First-principles data

Ni solute at the bcc W Σ7 (321)[-111] STGB, substitutional solute on the W site, 5.32 atoms nm⁻²
functional: r2SCAN
remark: the solute changed the boundary's structure
shortest Ni-W distance: 2.37 Å
shortest Ni-Ni distance: 2.74 Å
Bader charge of the Ni solute: -0.60 e
expansion normal to the boundary, relative to the clean one: -0.38 Å